Simulation summary

## Ag5AuIn4Sb4 (space group P-1)
SevenNet-l3i5 (machine-learned potential) results
shear modulus (Hill average): 8.80 GPa
Young's modulus (Hill average): 24.91 GPa
highest zone-centre vibration of the computed cell: 147.9 cm⁻¹
Poisson's ratio (Hill average): 0.415
longitudinal speed of sound in a polycrystal: 2.751 km/s
transverse speed of sound in a polycrystal: 1.048 km/s

## AgAlTe2 (space group I-42d)
PET-OMat-S (machine-learned potential) results
shear modulus (Hill average): 16.20 GPa
Young's modulus (Hill average): 43.09 GPa
elastic constant C11: 57.15 GPa
elastic constant C12: 36.34 GPa
elastic constant C13: 35.15 GPa
elastic constant C33: 52.84 GPa

## CdSn3At8 (space group Pm)
rVV10 results
shear modulus (Hill average): 7.39 GPa
Young's modulus (Hill average): 19.54 GPa
highest zone-centre vibration of the computed cell: 130.2 cm⁻¹
energy of mixing from CdAt2 and SnAt2 in the R-3m structure: 4.312 meV/atom
Poisson's ratio (Hill average): 0.323

## YZnAsO (space group R-3m)
SevenNet-0 (machine-learned potential) results
shear modulus (Hill average): 31.45 GPa
Young's modulus (Hill average): 83.69 GPa
elastic constant C11: 124.9 GPa
elastic constant C12: 54.85 GPa
elastic constant C13: 60.49 GPa
elastic constant C33: 141.4 GPa

## ZrRhSb (space group F-43m)
GAM results
shear modulus (Hill average): 63.57 GPa
Young's modulus (Hill average): 163.1 GPa
elastic constant C11: 196.9 GPa
elastic constant C12: 89.12 GPa
elastic constant C44: 70.97 GPa
Poisson's ratio (Hill average): 0.283

## K2PdTe2 (space group Immm)
DFT-r2SCAN results
shear modulus (Hill average): 10.76 GPa
Young's modulus (Hill average): 28.21 GPa
Poisson's ratio (Hill average): 0.311
longitudinal speed of sound in a polycrystal: 2.967 km/s
transverse speed of sound in a polycrystal: 1.556 km/s
elastic Debye temperature: 161.8 K

## Hf4O3N2 (space group C2/m)
MACE-MPA-0 (machine-learned potential) results
shear modulus (Hill average): 55.67 GPa
Young's modulus (Hill average): 143.9 GPa
highest zone-centre vibration of the computed cell: 456.4 cm⁻¹
energy of mixing from Hf4O5 and Hf4N5 in the I4/m structure: -64.13 meV/atom
Poisson's ratio (Hill average): 0.293
longitudinal speed of sound in a polycrystal: 4.055 km/s

## WCoPt2 (space group I4/mmm)
MACE-MPA-0 (machine-learned potential) results
shear modulus (Hill average): 132.9 GPa
Young's modulus (Hill average): 345.5 GPa
elastic constant C11: 401.5 GPa
elastic constant C12: 231.6 GPa
elastic constant C13: 213.2 GPa
elastic constant C33: 470.2 GPa